{"compound": "LaPd4CuZn2", "space_group": "R-3m", "method": "r2SCAN", "CIELAB lightness L*": 81, "CIE 1976 a* coordinate": 0.00, "color parameter b*": 8, "C* value in CIELAB color space": 8}
{"compound": "calcium rhodium copper germanide (CaRhCuGe₂)", "space_group": "I4̄m2, No. 119", "method": "r2SCAN", "spectral width of the indefinite-permittivity range [eV]": 0.00, "mean imaginary part of the interband dielectric function from 800 to 2500 nm": 30}